When CuBS₂ (Pca2₁, no. 29) is calculated with r2SCAN meta-GGA, the shear modulus μ is 70 GPa and the Young modulus is 176 GPa.

When Mg26SiTe27 (R3m) is calculated with r2SCAN meta-GGA, the shear modulus μ is 13 GPa and the Young modulus is 35 GPa.

We ran r2SCAN meta-GGA on LiPd₂ScSe₂ (I-42d, no. 122) and found that its shear modulus μ is 17 GPa and its Young modulus is 47 GPa.

We ran r2SCAN meta-GGA on Cu₂NiIn (Cmcm, no. 63) and found that its shear modulus μ is 44 GPa and its Young modulus is 119 GPa.

We ran r2SCAN meta-GGA on Ba16LaCu7TaTe7O48 (Cmmm) and found that its shear modulus μ is 62 GPa and its Young modulus is 160 GPa.

We ran r2SCAN meta-GGA on Hf8Cu5Pb2 (P42/mnm) and found that its shear modulus μ is 25 GPa and its Young modulus is 69 GPa.

We ran r2SCAN+rVV10 on Ag₂PbZnS₄ (I-4, no. 82) and found that its shear modulus μ is 14 GPa and its Young modulus is 38 GPa.

We ran r2SCAN meta-GGA on NbPtAl (F-43m, no. 216) and found that its shear modulus μ is 81 GPa and its Young modulus is 211 GPa.

We ran r2SCAN+rVV10 on AgIn₅Se₈ (F-43m, no. 216) and found that its shear modulus μ is 15 GPa and its Young modulus is 43 GPa.

When HgBe4S5 (I-4) is calculated with r2SCAN+rVV10, the shear modulus μ is 52 GPa and the Young modulus is 131 GPa.

We ran r2SCAN meta-GGA on Ca₂WTeO₈ (Pnc2, no. 30) and found that its shear modulus μ is 40 GPa and its Young modulus is 106 GPa.

When HfMo₂O₈ (Pmn2₁, no. 31) is calculated with r2SCAN meta-GGA, the shear modulus μ is 28 GPa and the Young modulus is 72 GPa.

When Hf₂MnAl₃ (R-3m, no. 166) is calculated with r2SCAN meta-GGA, the shear modulus μ is 99 GPa and the Young modulus is 233 GPa.

When Ag2Ga2AlO5(OH) (P21/m) is calculated with r2SCAN meta-GGA, the shear modulus μ is 54 GPa and the Young modulus is 143 GPa.

We ran r2SCAN meta-GGA on Sr3PtHf2O9 (Cmcm) and found that its shear modulus μ is 79 GPa and its Young modulus is 200 GPa.

We ran r2SCAN meta-GGA on YCoSi₃ (I4mm, no. 107) and found that its shear modulus μ is 78 GPa and its Young modulus is 195 GPa.

When delafossite CuCoO₂ is calculated with r2SCAN meta-GGA, the shear modulus μ is 77.8 GPa and the Young modulus is 207 GPa.

We ran r2SCAN meta-GGA on Fe2CoPd3 (P4/mmm) and found that its shear modulus μ is 53 GPa and its Young modulus is 143 GPa.

We ran r2SCAN meta-GGA on TbAl₂Si₂ (P-3m1, no. 164) and found that its shear modulus μ is 47 GPa and its Young modulus is 120 GPa.

When RbAl7O2N6 (I-4m2) is calculated with r2SCAN+rVV10, the shear modulus μ is 87 GPa and the Young modulus is 221 GPa.

When ZrIr (Cmcm, no. 63) is calculated with r2SCAN meta-GGA, the shear modulus μ is 70 GPa and the Young modulus is 188 GPa.

When Hf₂Re (Cmcm, no. 63) is calculated with r2SCAN meta-GGA, the shear modulus μ is 78 GPa and the Young modulus is 200 GPa.

We ran r2SCAN meta-GGA on Ti₃In₂C₂ (P-3m1, no. 164) and found that its shear modulus μ is 70 GPa and its Young modulus is 179 GPa.

When Hf₂In₂C (R-3m, no. 166) is calculated with r2SCAN meta-GGA, the shear modulus μ is 59 GPa and the Young modulus is 151 GPa.